HSE06 (VASP, on relaxed structures) run on Ge hopping along O-Si⁴⁺-O at a Si(110)/SiO2 interface, model D (around 28: Si-O-Si 158° and 135°) finished: ΔEf referenced to the same atom in the Si crystal = 4.74 eV, migration barrier height ΔEm = 0.11 eV
PET-MAD (a learned potential) run on As hopping along Si⁰-Si³⁺-O at a Si(111)/SiO2 interface, model A (entry 13: Si-Si 2.34 Å, Si-O-Si 133°) at -7.0% strain finished: ΔEf referenced to the same atom in the Si crystal = 2.88 eV, net energy change on hopping = 2.56 eV
r2SCAN (VASP, on a learned potential's structure) run on O–Si(IV)–O pathway for silicon migration at the interface between (110) silicon and SiO2 at a strain of +3.2% (model A, around site 8, 129° and 153° Si–O–Si angles) finished: ΔEf referenced to the same atom in the Si crystal = 3.48 eV, net energy change on hopping = -0.432 eV
r2SCAN (CP2K, on a learned potential's structure, mesh: 2) run on Ga hopping along Si³⁺-O-Si⁴⁺ at a Si(001)/SiO2 interface, model B (across 2: Si-O-Si 125°) at +4.0% strain finished: ΔEf referenced to the same atom in the Si crystal = 2.75 eV, net energy change on hopping = -0.244 eV
PET-MAD (a learned potential) run on Si hop via Si(0)–C_Si–O, with C in place of Si(I), at the (110) Si/SiO2 boundary (model G, entry no. 55: r_Si–Si = 2.34 Å, θ_Si–O–Si = 150°) strained by -3.0% finished: ΔEf referenced to the same atom in the Si crystal = 3.38 eV, net energy change on hopping = -2.32 eV
r2SCAN (VASP, relaxed) run on C diffusion via the Si²⁺-O-Si⁴⁺ pathway (across 26, ∠Si-O-Si = 159°) at the rough SiO2/Si(001) interface finished: ΔEf referenced to the same atom in the Si crystal = 4.09 eV, net energy change on hopping = -0.323 eV, migration barrier height ΔEm = 0.0032 eV
PET-MAD (a learned potential) run on P hopping along Si¹⁺-Si³⁺-O at a thick Si(001)/SiO2 interface, model C (entry 16: Si-Si 2.36 Å, Si-O-Si 139°) finished: ΔEf referenced to the same atom in the Si crystal = 2.26 eV, net energy change on hopping = 2.41 eV
HSE06 run on Al hopping along Si⁴⁺-O-Si⁴⁺ in amorphous SiO2, model B (across 27: Si-O-Si 137°) finished: ΔEf referenced to the same atom in the Si crystal = 2.37 eV, net energy change on hopping = -0.00486 eV, migration barrier height ΔEm = 0.569 eV